Crystal, Space group, System, Functional, Remark, Result
fragmentation of gaseous RuClBr⁺ to RuBr⁺ and a neutral Cl atom, -, -, ωB97M-V//ωB97X-D3(BJ), not checked against measurements, ΔE_diss(0 K) 2.37 eV
wurtzite AlN, P63mc, "Ir on Al's site, charge +2, atom: Al with 4 N at 1.86 to 1.95 Å, 3.0 Å from the defect", DFT-r2SCAN, -, QTAIM atomic charge of Al in the ground state 2.40 e; defect-induced change in the Bader charge on aluminum 0.00 e
gas-phase reaction AlCl2(NHEt) → AlHCl2 + HN=CHMe, -, -, r2SCAN-D4//PBE0-D3(BJ), not checked against measurements, enthalpy change of the reaction at 298 K 184.5 kJ/mol
hafnon (HfO₄Si), -, "substitutional Al on the Si site, charge +1, spin 1, about C2 symmetry, nucleus: Si with 4 O at 1.62 to 1.63 Å, 3.27 Å from the atom with the most spin, mean of 2 alike", r2SCAN on HSE06 geometries, "a lower, rearranged state exists", Voronoi atomic spin population ρ -0.003 electrons